According to r2SCAN, NiCuAl3 [Cmcm] has a ρ_calc of 4.81 g/cm^3, an atomisation energy per atom of 4.30 eV atom⁻¹ and a DOS at the Fermi level of 0.227 per eV per atom. According to rev-vdW-DF2, Ge3Te4 [R-3m] has a ρ_calc of 6.27 g/cm^3, an energy above the lowest-energy combination of other phases of 30 meV/atom and a DOS at the Fermi level of 0.64 per eV per atom. At the r2SCAN level, Cu4Hg2Zn [R-3] shows a ρ_calc of 11.65 g/cm^3, an energy above the lowest-energy combination of other phases of 136 meV/atom, an atomisation energy per atom of 2.48 eV atom⁻¹ and a DOS at the Fermi level of 0.33 per eV per atom. According to r2SCAN+rVV10, Hf2Nb5Te2 [I4/mmm] has a ρ_calc of 9.36 g/cm^3, an energy above the lowest-energy combination of other phases of 63 meV/atom, an atomisation energy per atom of 6.12 eV atom⁻¹ and a DOS at the Fermi level of 0.67 per eV per atom. At the r2SCAN level, V4CP3 [P-3m1] shows a ρ_calc of 5.14 g/cm^3, an atomisation energy per atom of 5.30 eV atom⁻¹ and a DOS at the Fermi level of 0.458 per eV per atom. At the r2SCAN level, Zr2B2C [P63/mmc] shows a ρ_calc of 6.28 g/cm^3, an energy above the lowest-energy combination of other phases of 42 meV/atom, an atomisation energy per atom of 7.27 eV atom⁻¹ and a DOS at the Fermi level of 0.10 per eV per atom. According to r2SCAN, PbMgSi2O6 [C2/c] has a ρ_calc of 5.39 g/cm^3, an energy above the lowest-energy combination of other phases of 12 meV/atom and an atomisation energy per atom of 5.80 eV atom⁻¹. According to r2SCAN, TlAgO2 [I4/mmm] has a ρ_calc of 8.01 g/cm^3, an energy above the lowest-energy combination of other phases of 169 meV/atom, an atomisation energy per atom of 3.04 eV atom⁻¹ and a DOS at the Fermi level of 0.29 per eV per atom.